First-principles data

| Compound | Space group | Case | expt. | Functional | Remark | Result |
|---|---|---|---|---|---|---|
| Ni3Ta | - | (0001) slab, ~13 Å thick | - | r²SCAN | - | density of states N(E) averaged over approximately E_F ± 0.2 eV 0.390 states/eV per atom |
| Ag2AuPt | R-3m | - | - | PET-OMat-S (machine-learned potential) | - | G_Hill 35.33 GPa; Young's modulus E in the Hill approximation 97.40 GPa; elastic stiffness c11 206.4 GPa; elastic stiffness c12 112.2 GPa; elastic stiffness c13 93.02 GPa; elastic stiffness c33 193.8 GPa |
| NbS5Te3W3 | P3m1 | - | - | r²SCAN-L | - | density of states N(E) averaged over approximately E_F ± 0.4 eV 0.285 states/eV per atom |
| Hf4AuGeN2 | P-6m2 | (11-20) surface, 8.0 Å film | - | r²SCAN | - | surface energy 1.86 J/m^2 |
| CdO | I4/mcm | - | CdO (Fm-3m): density = 8.15 g/cm³ (293 K, crystalline) | HSE | - | unit-cell edge length a 7.628 Å; cell parameter along the c axis 4.719 Å; D_calc 6.213 g/cm3; ⟨d_NN⟩ 2.186 Å; shortest interatomic distance 2.186 Å |
| CuPd8Y3 | Cm | neutral missing palladium atom (site 2 of 4), vs. pure elements, 36 atoms/cell | - | HSE | doubtful: it includes the strain energy of another functional's geometry | formation enthalpy 1.48 eV |
| β-O7Si2Y2 | - | lead incorporated on the silicon sublattice, 1 of 6 replaced | - | HSE | - | unit-cell edge length a 6.888 Å; lattice parameter b 9.098 Å; cell parameter along the c axis 4.872 Å; mean dopant-site bond length (CN = 4) 2.009 Å; ΔV_atom/V_atom 4.325 % |
| CoHfInNi | F-43m | palladium incorporated on the nickel sublattice, 1 of 8 replaced | - | HSE | - | substitutional energy -0.66 eV |
| KIn2F7 | Cmmm | - | - | vdW-DF2 | doubtful: it includes the strain energy of another functional's geometry | E_f -2.76 eV atom⁻¹ |
| GeNiTa | P-62m | neutral antisite nickel on the germanium sublattice (next to 6 Ni and 3 Ta), supercell of 27 atoms | - | vdW-DF3-opt2 | - | density of states N(E) averaged over approximately E_F ± 0.4 eV 0.635 states/eV per atom |
| A15 AuTa3 | Pm-3n | platinum incorporated on the gold sublattice, 1 of 8 replaced | - | HSE | - | density of states N(E) averaged over approximately E_F ± 0.4 eV 0.856 states/eV per atom |
| Cd4HgS5 | Imm2 | - | - | DFT-LDA | doubtful: it includes the strain energy of another functional's geometry | E_f -0.57 eV atom⁻¹ |
| GeNiV | P2_1/m | (001) surface plane, 13.4 Å thick film | - | r²SCAN | - | ⟨d_NN⟩ 2.411 Å; extent of the slab's atomic coordinates along the surface normal 11.50 Å; shortest interatomic distance 2.310 Å |
| CuFe2Ge2 | Pmma | neutral antisite iron on the germanium sublattice (6-fold site), supercell of 30 atoms | - | HSEsol | - | density of states N(E) averaged over approximately E_F ± 0.4 eV 0.280 states/eV per atom; spin polarization near E_F -23.64 %; total spin magnetic moment of the cell 33.22 Bohr magnetons; largest local magnetic moment (spin contribution) 3.349 Bohr magnetons |
| FeO4V | I-4m2 | neutral antisite iron on the vanadium sublattice, supercell of 24 atoms | - | HSEsol | - | calculated occupied-unoccupied gap 2.038 eV; total spin magnetic moment of the cell 3 Bohr magnetons; largest local magnetic moment (spin contribution) 3.830 Bohr magnetons |
| RhNiCu2 | C2/m | - | - | HSE | - | calculated band gap 0.00 eV |
| SiZr2 | I4/mcm | - | - | vdW-DF-cx | - | density of states N(E) averaged over approximately E_F ± 0.4 eV 0.609 states/eV per atom |
| Co3Fe5 | I4/mmm | (100) surface plane, 7.9 Å thick film | - | HISS | doubtful: the cells may be in different spin or electronic states, so their differences needn't come from the stated change | density of states N(E) averaged over approximately E_F ± 0.2 eV 0.139 states/eV per atom; spin polarization near E_F 63.93 % |
| BiSnTe3 | P-31m | - | - | r²SCAN+rVV10 | - | average volume per atom 36.3 Å^3/atom |
| 1T-ZrTe2 | P-3m1 | Pb substituting for Zr, 1 in 9 | - | r²SCAN+D3(BJ) | - | unit-cell edge length a 4.039 Å; cell parameter along the c axis 6.640 Å; mean dopant-site bond length (CN = 6) 3.098 Å; ΔV_atom/V_atom 1.472 % |
| ScHfNi | Pnma | (001) surface, 15.3 Å film | - | HSE | - | density of states N(E) averaged over approximately E_F ± 0.2 eV 0.559 states/eV per atom |
| O2Ti | Pnma | (001) surface plane, 13.6 Å thick film | - | r²SCAN | - | ⟨d_NN⟩ 1.840 Å; extent of the slab's atomic coordinates along the surface normal 12.33 Å; shortest interatomic distance 1.780 Å |
| F3FeK | Pm-3m | oxygen incorporated on the fluorine sublattice, O doping level: 4.17% | - | HSE | - | density of states N(E) averaged over approximately E_F ± 0.4 eV 0.124 states/eV per atom; spin polarization near E_F -99.99 %; total spin magnetic moment of the cell 33 Bohr magnetons; largest local magnetic moment (spin contribution) 3.794 Bohr magnetons |
| Ba3CaZn2N2Sb2 | Pm | - | - | SCAN | doubtful: it includes the strain energy of another functional's geometry | E_f -0.87 eV atom⁻¹ |
| MoSiZr | Pnma | - | - | PET-OMat-S (machine-learned potential) | - | E_f -0.72 eV atom⁻¹ |
| Ag2O2Pd | C2/m | (110) surface plane, 8.5 Å thick film | - | DFT-LDA | - | work function φ 5.72 eV |
| monazite-type AsLaO4 | - | phosphorus incorporated on the arsenic sublattice, 1 of 4 replaced | - | BEEF-vdW | doubtful: it includes the strain energy of another functional's geometry | substitutional energy -4.03 eV |
| RuAuZn2 | P4/mmm | neutral Au-on-Ru antisite, 32-atom cell, from the pure elements | - | r²SCAN | - | formation enthalpy -0.11 eV |
| Au3Sb2 | P2_1/c | - | - | HSE | - | density of states N(E) averaged over approximately E_F ± 0.4 eV 0.296 states/eV per atom |
| Cu2PdPt | - | (110) slab, approx. thickness 8 Å, Au instead of the outermost Cu | - | HSE | doubtful | density of states N(E) averaged over approximately E_F ± 0.2 eV 0.450 states/eV per atom |
| AlNNbTi | P-6m2 | neutral missing nitrogen atom, supercell of 32 atoms | - | GGA-PBEsol | - | density of states N(E) averaged over approximately E_F ± 0.4 eV 0.492 states/eV per atom |
| AlCo2NiPt2 | P4mm | (110) surface plane, 7.6 Å thick film | - | HSE | - | calculated band gap 0.00 eV |